Simulation summary

At the rev-vdW-DF2//r2SCAN+rVV10 level, the reaction HfCl4 → HfCl3* + Cl* at a full inhibitor layer of acetic acid (bound by AcOH → C2H3O2* + ½ H2; 6.7 per nm²) on pristine Cu(111) (1.48 nm² surface unit cell) (remark: not checked against measurements; the inhibitors move aside, over an unknown barrier) shows a reaction energy before product desorption, relative to the separated reactants of -1.65 eV.
At the rev-vdW-DF2 level, CHNH* → HCN* + H* on the Si/Ti-terminated C54-TiSi2(131) surface (lattice parameters a < b < c) (remark: not checked against measurements; the surface itself rearranges) shows a reaction energy for separately adsorbed reactants and products of 0.35 eV.
At the RPBE//rev-vdW-DF2 level, C2H6* → 2 CH3* on Al/Rh-terminated RhAl(110) (remark: not checked against measurements) shows a reaction energy for separately adsorbed reactants and products of 1.04 eV.
According to HSE06-D3(BJ)//r2SCAN+rVV10 with a ωB97M-V cluster correction, the etch step (*Si)2SiH2 + H(g) → (*Si)SiH3 + *Si• (H• breaking the Si-Si back bond; once the site has reacted with 1 H2) on H-terminated Si(100)-(2×1), one H per dimer atom (surface unit cell of 1.18 nm²) (remark: not checked against measurements) has a reaction energy from the separated reactants to the product of -1.06 eV.
According to RPBE//r2SCAN+rVV10, the reaction O-H* + SiH2(NEt2)2 → O-SiH2(NEt2)* + HNEt2 (first ligand exchange) on amorphous SiO2 with 4.1×10¹⁴ OH/cm² (surface cell area 1.45 nm²) (remark: not checked against measurements; one patch of a glass that a learned potential made; the by-product is still bonded) has a reaction energy excluding product desorption (separated reactants to adsorbed products) of 0.13 eV and an energy required to desorb the gaseous product of -0.76 eV.
At the r2SCAN+rVV10//rev-vdW-DF2 level, the reaction cyclo[CH(SiCl2)CHCHCHCH]* → cyclo[CH(SiCl)CHCHCHCH]* + Cl* on Si-terminated hexagonal MoSi2(10-11) (remark: not checked against measurements) shows a reaction energy for separately adsorbed reactants and products of -0.49 eV.
At the r2SCAN+rVV10 level, the reaction O-H* + Ru(EtCp)2 → O-Ru(EtCp)* + EtCpH (Ru(EtCp)2 = bis(ethylcyclopentadienyl)ruthenium) at a full inhibitor layer of aniline (bound by aniline + OH* → C6H6N* + H2O; 2.7 per nm²), less one molecule per cell, on amorphous TiO2 with 4.1 OH per nm² (1.46 nm² cell) (remark: not checked against measurements; one patch of a glass that a learned potential made; the separated products may be too high) shows an overall energy change of reaction from isolated reactants to isolated products of 0.65 eV.
At the r2SCAN+rVV10//rev-vdW-DF2 level, the reaction Ni(PF3)* → Ni* + PF3* on Al/Ni-terminated NiAl(110) (remark: this method puts whole depositions too far uphill) shows a reaction energy for separately adsorbed reactants and products of 0.33 eV.